Computed values

Within PBEsol, bismuth orthophosphate (BiPO4) (Cmcm) is found to have a d_max from Bi to its first coordination shell of 2.670 angstrom. Within PBE, Bi4 Cl1 O4 P1 (C2/m) ((001) biaxial strain, ε = -3%) is found to have a d_max from Bi to its first coordination shell of 2.413 angstrom and an εzz (z normal to the (001) plane) of 2.120 %. Within PBE+D3(BJ), demicheleite-(Br) (bismuth thiobromide) (Pnma) ((100) biaxial strain, ε = +3%) is found to have a d_max from Bi to its first coordination shell of 3.062 angstrom and an εzz (z normal to the (100) plane) of -2.466 %. PdAuBi8 (C222) (-0.75% uniaxial strain along [010]) was studied in PBEsol, where its d_max from Bi to its first coordination shell equals 3.595 angstrom and its average strain perpendicular to the loading direction equals 0.240 %. Bi1 O10 Ta1 V2 (Pm) (at 2 GPa) was studied in PBE, where its d_max from Bi to its first coordination shell equals 2.307 angstrom and its volume change equals -1.716 %. Bi2 Sb2 Se3 Te3 (Cm) ((001) biaxial strain, ε = -1.5%) was studied in PBE+D3(BJ), where its d_max from Bi to its first coordination shell equals 3.185 angstrom and its εzz (z normal to the (001) plane) equals 1.442 %. Within PBEsol, In2Al2PBi3 (Pmm2) (-1.2% biaxial strain in the (010) plane) is found to have a d_max from Bi to its first coordination shell of 2.864 angstrom and an εzz (z normal to the (010) plane) of 0.934 %. Within PBE, Ag1 Bi1 K2 (Cmcm) is found to have a d_max from Bi to its first coordination shell of 2.820 angstrom. Bi1 F10 P1 (P-1) was studied in PBE+D3(BJ), where its d_max from Bi to its first coordination shell equals 2.227 angstrom. dibismuth triselenide (Bi2Se3) (Pnma) was studied in PBE+D3(BJ), where its d_max from Bi to its first coordination shell equals 3.390 angstrom. Within PBE, Bi1 Cu1 Se1 Te1 (Pmc2_1) ((100) biaxial strain, ε = +1%) is found to have a d_max from Bi to its first coordination shell of 3.286 angstrom and an εzz (z normal to the (100) plane) of -0.591 %. Within PBEsol, BiF3 (Pnma) (+1% biaxial strain in the (001) plane) is found to have a d_max from Bi to its first coordination shell of 2.547 angstrom and an εzz (z normal to the (001) plane) of -0.865 %. Within PBE+D3(BJ), bismuth selenide iodide (BiSeI) (Pnma) ([010] axis strained uniaxially by +1.6%) is found to have a d_max from Bi to its first coordination shell of 2.872 angstrom and an average strain perpendicular to the loading direction of -0.550 %. Bi2 Ge2 Te5 (Cm) ((010) biaxial strain, ε = +3%) was studied in PBE, where its d_max from Bi to its first coordination shell equals 3.582 angstrom and its εzz (z normal to the (010) plane) equals -0.334 %. BiSb3Se4Te2 (Pm) (+0.8% biaxial strain in the (001) plane) was studied in PBE+D3(BJ), where its d_max from Bi to its first coordination shell equals 3.183 angstrom and its εzz (z normal to the (001) plane) equals -0.865 %. Within PBE, Bi1 Na1 O2 (C2/c) ([001] axis strained uniaxially by +0.75%) is found to have a d_max from Bi to its first coordination shell of 2.399 angstrom and an average strain perpendicular to the loading direction of -0.236 %. Within PBE+D3(BJ), As1 Bi1 Sb6 Se12 (Pm) ((001) biaxial strain, ε = +1%) is found to have a d_max from Bi to its first coordination shell of 2.976 angstrom and an εzz (z normal to the (001) plane) of -1.051 %. beta-bismuth(I) iodide ([100] axis strained uniaxially by +3%) was studied in PBE+D3(BJ), where its d_max from Bi to its first coordination shell equals 3.128 angstrom and its average strain perpendicular to the loading direction equals -0.910 %. Within PBEsol, Bi1 Li1 Se6 Zr2 (Pmm2) (at 1.5 GPa) is found to have a d_max from Bi to its first coordination shell of 2.882 angstrom and a volume change of -3.228 %. Bi1 Cl2 Cu1 S1 (Cmcm) was studied in PBE, where its d_max from Bi to its first coordination shell equals 3.228 angstrom. Within PBEsol, Ni3Sn2Bi2 (C2/m) (-2% biaxial strain in the (010) plane) is found to have a d_max from Bi to its first coordination shell of 2.751 angstrom and an εzz (z normal to the (010) plane) of 2.051 %. Within PBE, bismuth antimonide (BiSb) (P2_1/m) ([001] axis strained uniaxially by -2%) is found to have a d_max from Bi to its first coordination shell of 3.492 angstrom and an average strain perpendicular to the loading direction of 0.280 %.